DFT results

formula; symmetry; functional; remark; lowest zone-center optical phonon frequency (negative if imaginary) [cm^-1]
Ni3CuAl3; R3m; PET-OMat-S (machine-learned potential); -; 62.33
manganese(II) fluorosulfate; P-3; MACE-MPA-0+D3(BJ) (machine-learned potential); -; 78.84
MnSn4Te5; I4; GGA-PBEsol; not the ground state; 41.30
Ni8Cu3; C2/m; EAM (force field); -; 93.94
WPt5Cu4; P4/mmm; PET-OMat-S (machine-learned potential); -; 38.56
HfTaSi; P4/nmm; GGA-PBEsol; -; 100.3
InTiF5; Imm2; GGA-PBEsol; -; 20.57
LaGa2Al4; Cmmm; GGA-PBEsol; -; 92.82